DFT results

orthorhombic CoNb₄SiTe₄ [No. 72], double counting: fixed, bands: pbesol, kelvin: 600 by PBEsol+DMFT at 600 K with a fixed double counting, paramagnetic -> mass enhancement by DMFT 1.32, electronic heat capacity coefficient γ by DMFT, per formula unit 7.3 mJ/(mol K²), paramagnet's largest lasting local moment along one axis by DMFT 0.28 μB
Fe2MoO6 [R3m] by r2SCAN -> magnetisation with spins free to turn 0.00 T, lead of the lowest order, collinear or not, over parallel spins 292 meV per magnetic atom
BaTi2Te4 [C2/m], (31-1) surface by r2SCAN -> surface energy 0.28 J/m²
orthorhombic manganese silver arsenide (Mn₅AgAs₂) [No. 38] by r²SCAN+rVV10 -> largest atomic moment 4.04 μB, magnetisation 0.00 T, size of the spin polarisation at Fermi level 0.00 %, lead of parallel spins over the best other order -155 meV per magnetic atom
orthorhombic copper vanadium oxide (Cu₄VO₄) [No. 71] by r²SCAN+U -> density 5.82 g/cm³, energy above competing phases 49 meV/atom
monoclinic nickel iridium oxide (Ni₃IrO₅) [No. 14] by r²SCAN+U -> energy of formation -1.10 eV per atom
monoclinic titanium carbide (Ti₄C) [No. 11] by r2SCAN -> energy of formation -0.37 eV per atom
monoclinic Sn₂B₂O₇(111̄) slab [No. 12] by r2SCAN -> ionization potential 7.70 eV
monoclinic VO₂ (vanadium dioxide) [No. 15] by r²SCAN+U -> density 3.85 g/cm³ [expt.: VO2 (monoclinic, P21/c): density = 4.65 g/cm³ (X-ray density)]
SrCdAlF7 [Pnma] by r²SCAN+rVV10 -> energy of formation -3.61 eV per atom
CoRhZrTe6 [P3m1] by r²SCAN+rVV10 -> density 7.36 g/cm³, energy above competing phases 45 meV/atom, cohesive energy 4.07 eV/atom, states at Fermi level 0.49 per eV per atom
trigonal strontium lanthanum iron oxide (Sr₂LaFe₃O₉) [No. 165] by r²SCAN+U -> energy of formation -2.45 eV per atom
BeSn2N2 [P212121] by r2SCAN -> density 5.85 g/cm³, energy above competing phases 116 meV/atom, cohesive energy 4.27 eV/atom, states at Fermi level 0.02 per eV per atom
monoclinic HfTiMnNiSi₂(001) slab [No. 11] by r²SCAN+rVV10 -> work function 4.56 eV
monoclinic NiAs₂S₄ [No. 12] by r²SCAN+rVV10 -> volume 20.2 Å³ per atom
monoclinic yttrium zirconium oxide (Y₂Zr₄O₁₁) [No. 8] by r2SCAN -> net moment 0.00 μB per atom
orthorhombic yttrium rhodium cadmium silicide (YRhCdSi) [No. 63], no spin by r2SCAN -> energy of formation -0.82 eV per atom
Li2CuFeRh4O9 [P-6m2] by r²SCAN+U -> shear modulus 54 GPa, Young's modulus 145 GPa
tetragonal GeTe₂ (germanium ditelluride) [No. 122] by r²SCAN+rVV10 -> volume 33.8 Å³ per atom
orthorhombic intermetallic NbIn₅Al [No. 63] by r2SCAN -> energy of formation -0.05 eV per atom
monoclinic ScAs₃S₆ [No. 12] by r²SCAN+rVV10 -> density 3.31 g/cm³, energy above competing phases 85 meV/atom, cohesive energy 3.78 eV/atom
α-Co₃Sn₂ by r2SCAN (remark: the magnetic order is undecided) -> net moment 0.84 μB per atom
orthorhombic ZnAlGeN₃ [No. 33] by r2SCAN -> energy of formation -0.76 eV per atom
monoclinic niobium phosphide (Nb₃P₄) [No. 5] by r²SCAN+rVV10 -> volume 17.9 Å³ per atom